We ran HSE06 on a complex of an O monovacancy and a substitutional Ti impurity at the Hf site in o-hafnium dioxide (Pca2$_{1}$) (charge +1, spin 1/2, on the O site with 4 Hf at a mean 2.18 Å, about C1 symmetry, nucleus: O with 2 Hf at 2.05 to 2.09 Å and 1 Ti at 2.14 Å, 2.14 Å from the atom with the most spin) (remark: the electron may be partly the host's own) and found that its oxygen-17 hyperfine interaction tensor eigenvalue closest to zero is -2.94 MHz, its intermediate-magnitude principal value of the ¹⁷O hyperfine tensor is 3.91 MHz, its ¹⁷O principal hyperfine coupling constant (largest in magnitude) is 4.43 MHz and its core-polarization contribution to the ¹⁷O isotropic hyperfine coupling constant is 0.46 MHz.
When C on O's site next to Sr on Zr's site in monoclinic ZrO2 (P21/c) (charge -1, spin 1/2, on the O site with 3 Zr at a mean 2.09 Å, about C1 symmetry, nucleus: O with 3 Zr at 2.04 to 2.16 Å, 2.73 Å from the atom with the most spin) is calculated with HSE06, the oxygen-17 hyperfine interaction tensor eigenvalue closest to zero is -4.65 MHz, the intermediate-magnitude principal value of the ¹⁷O hyperfine tensor is -5.05 MHz, the ¹⁷O principal hyperfine coupling constant (largest in magnitude) is -16.7 MHz and the core-polarization contribution to the ¹⁷O isotropic hyperfine coupling constant is 3.00 MHz.
When Cu on Mg's site in MgO (Fm-3m) (charge 0, spin 1/2, about D4h symmetry, nucleus: O with 1 Cu at 2.03 Å and 5 Mg at 2.11 to 2.17 Å, 2.03 Å from the atom with the most spin, mean of 2 alike) is calculated with HSE06, the oxygen-17 hyperfine interaction tensor eigenvalue closest to zero is -24.3 MHz, the intermediate-magnitude principal value of the ¹⁷O hyperfine tensor is -24.3 MHz, the ¹⁷O principal hyperfine coupling constant (largest in magnitude) is -63.1 MHz and the core-polarization contribution to the ¹⁷O isotropic hyperfine coupling constant is 9.78 MHz.
We ran HSE06 on a complex of an O monovacancy and a substitutional La impurity at the Al site in α-aluminium oxide (charge +1, spin 1/2, about C1 symmetry, nucleus: O with 4 Al at 1.81 to 1.98 Å, 1.81 Å from the atom with the most spin) and found that its oxygen-17 hyperfine interaction tensor eigenvalue closest to zero is -15.5 MHz, its intermediate-magnitude principal value of the ¹⁷O hyperfine tensor is -15.6 MHz, its ¹⁷O principal hyperfine coupling constant (largest in magnitude) is -25.9 MHz and its core-polarization contribution to the ¹⁷O isotropic hyperfine coupling constant is 2.33 MHz.
We ran HSE06 on a complex of a substitutional Ge impurity at the Ga site and a substitutional Be impurity at the Ga site in β-gallia (charge +1, spin 1/2, on the Ga site with 4 O at a mean 1.84 Å and the Ga site with 4 O at a mean 1.84 Å, about C1 symmetry, nucleus: O with 1 Be at 1.90 Å and 2 Ga at 2.09 to 2.12 Å, with the most spin) and found that its oxygen-17 hyperfine interaction tensor eigenvalue closest to zero is 80.1 MHz, its intermediate-magnitude principal value of the ¹⁷O hyperfine tensor is 81.1 MHz, its ¹⁷O principal hyperfine coupling constant (largest in magnitude) is -320 MHz and its core-polarization contribution to the ¹⁷O isotropic hyperfine coupling constant is 115 MHz.
When a substitutional vanadium impurity at the Hf site in zircon-type hafnium orthosilicate (charge -1, spin 1, about Cs symmetry, nucleus: O with 1 Si at 1.62 Å, 1 Hf at 2.10 Å and 1 V at 2.28 Å, 2.28 Å from the atom with the most spin) is calculated with HSE06, the oxygen-17 hyperfine interaction tensor eigenvalue closest to zero is 0.81 MHz, the intermediate-magnitude principal value of the ¹⁷O hyperfine tensor is 0.96 MHz, the ¹⁷O principal hyperfine coupling constant (largest in magnitude) is 2.65 MHz and the core-polarization contribution to the ¹⁷O isotropic hyperfine coupling constant is -0.90 MHz.
We ran HSE06 on a substitutional Mn impurity at the Hf site in HfZrO$_{4}$ (hafnium zirconate) (Pc) (polar orthorhombic phase, Hf and Zr in alternate (001) planes, charge +1, spin 2, about C1 symmetry, nucleus: O with 1 Mn at 1.87 Å and 2 Zr at 2.07 to 2.22 Å, 1.87 Å from the atom with the most spin) (remark: a state with opposed spins is lower; the ground state is unsure) and found that its oxygen-17 hyperfine interaction tensor eigenvalue closest to zero is -3.45 MHz, its intermediate-magnitude principal value of the ¹⁷O hyperfine tensor is -4.66 MHz, its ¹⁷O principal hyperfine coupling constant (largest in magnitude) is 5.78 MHz and its core-polarization contribution to the ¹⁷O isotropic hyperfine coupling constant is -0.14 MHz.
When a complex of the O self-interstitial and a substitutional Ge impurity at the La site in A-lanthanum(III) oxide (charge 0, spin 1/2, about C1 symmetry, nucleus: O with 4 La at 2.31 to 2.62 Å, part of the defect, 5.65 Å from the atom with the most spin) is calculated with HSE06 (remark: this charge is never the stable one), the oxygen-17 hyperfine interaction tensor eigenvalue closest to zero is 0.07 MHz, the intermediate-magnitude principal value of the ¹⁷O hyperfine tensor is 0.09 MHz, the ¹⁷O principal hyperfine coupling constant (largest in magnitude) is -0.10 MHz and the core-polarization contribution to the ¹⁷O isotropic hyperfine coupling constant is 0.00 MHz.